Simulation summary

When tetragonal SnGe2SiO8 (P-4) is calculated with PBEsol, the theoretical density is 3.445 g/cm3, the ⟨dNN⟩ is 1.731 angstrom, the unit-cell edge length a is 5.066 angstrom, the unit-cell parameter c is 7.887 angstrom and the average of the 2 shortest interatomic distances from the O site is 1.781 angstrom. We ran r²SCAN on monoclinic In3AlAs4 (Pm) (P1-ordered, unlike-pair fraction 42%) and found that its theoretical density is 5.169 g/cm3, its ⟨dNN⟩ is 2.550 angstrom, its unit-cell edge length a is 6.957 angstrom, its lattice parameter b is 4.228 angstrom, its unit-cell parameter c is 7.331 angstrom and its conventional unit-cell parameter β is 90.04 deg.